Simulation summary

natrite (sodium carbonate), aluminum atom occupying a carbon lattice site (Al_C), substituted fraction x = 1/8 / PBE / lattice constant a: 9.166 Å / lattice constant b: 5.401 Å / lattice constant c: 6.281 Å / mean distance from the doped site to its 3 nearest neighbours: 1.689 Å / change in volume per atom: 5.601 %
Co2Cu3 [R-3m] / PBE / lattice constant a: 2.511 Å / lattice constant c: 31.72 Å
GeSi7 [Pm], gallium atom occupying a germanium lattice site (Ga_Ge), substituted fraction x = 1/4 / r2SCAN / lattice constant a: 6.388 Å / lattice constant b: 3.827 Å / lattice constant c: 6.673 Å / mean distance from the doped site to its 4 nearest neighbours: 2.390 Å / change in volume per atom: 0.013 %
Ti2V2Mn2FeCo [P4mm] / PBEsol / lattice constant a: 2.879 Å / lattice constant c: 5.769 Å / density: 7.332 g/cm³ / mean distance to the nearest neighbour: 2.471 Å / mean distance from Fe to its 14 nearest neighbours: 2.667 Å / mean distance from Co to its 14 nearest neighbours: 2.667 Å
CoNiAl2 [P4/mmm] / PBEsol / lattice constant a: 2.824 Å / lattice constant c: 5.766 Å / density: 6.196 g/cm³ / mean distance to the nearest neighbour: 2.457 Å / mean distance from Al to its 8 nearest neighbours: 2.463 Å
L10 FeNi [P4/mmm] / PBEsol / lattice constant a: 2.473 Å / lattice constant c: 3.524 Å / density: 8.824 g/cm³ / mean distance to the nearest neighbour: 2.473 Å / shortest distance between two atoms: 2.473 Å [measured: a = 2.533, c = 3.582 Å (tetrataenite, X-ray diffraction); FeNi (tetrataenite, P4/mmm): density = 8.28 g/cm³]
PtIrO4 [P-3m1], chlorine atom occupying an oxygen lattice site (Cl_O) (next to 3 Pt), 6.25% Cl-doped, under -1.6% (0001) epitaxial strain / PBE+D3(BJ) / lattice constant a: 3.094 Å / lattice constant c: 8.947 Å / mean distance from the doped site to its 3 nearest neighbours: 2.388 Å / change in volume per atom: 5.037 %
SnHfSi2O8 [I-4m2] / PBE / lattice constant a: 6.605 Å / lattice constant c: 6.051 Å
LuMg, (11-20) slab, roughly 10 angstroms thick / PBEsol / lattice constant a: 5.509 Å / lattice constant b: 5.681 Å / mean distance to the nearest neighbour: 3.210 Å / height between the outermost atoms: 8.276 Å
silver iodide-IV / PBE+D3(BJ) / lattice constant a: 4.391 Å / lattice constant c: 6.256 Å / density: 6.463 g/cm³ / mean distance to the nearest neighbour: 2.893 Å / mean spacing of the layers: 6.256 Å [measured: AgI (iodargyrite, P63mc): density = 5.69 g/cm³]
PbGe [F-43m], antimony atom occupying a germanium lattice site (Sb_Ge), substituted fraction x = 1/16 / PBE / lattice constant a: 6.487 Å / mean distance from the doped site to its 4 nearest neighbours: 2.988 Å / change in volume per atom: 1.768 %
Zr3HfO8 [Amm2], niobium atom occupying a zirconium lattice site (Nb_Zr) (site 1 of 2), substituted fraction x = 1/6 / PBE / lattice constant a: 3.611 Å / lattice constant b: 7.216 Å / lattice constant c: 10.48 Å / mean distance from the doped site to its 4 nearest neighbours: 2.009 Å / change in volume per atom: -0.779 %
MoWC2 [P-3m1], indium atom occupying a molybdenum lattice site (In_Mo), doped with 11.1% indium / LDA / lattice constant a: 2.898 Å / lattice constant c: 5.643 Å / mean distance from the doped site to its 6 nearest neighbours: 2.302 Å / change in volume per atom: 1.531 %
Al5Cu2Ag5 [P3m1] / PBE / lattice constant a: 2.882 Å / lattice constant c: 27.06 Å
GeSiO4 [Pmn21] / PBEsol / lattice constant a: 2.785 Å / lattice constant b: 8.649 Å / lattice constant c: 4.301 Å / density: 5.281 g/cm³ / mean distance to the nearest neighbour: 1.814 Å / mean distance from Ge to its 6 nearest neighbours: 1.878 Å
L12 Pd3Au / PBEsol / lattice constant a: 3.925 Å / density: 14.18 g/cm³ / mean distance to the nearest neighbour: 2.775 Å / shortest distance between two atoms: 2.775 Å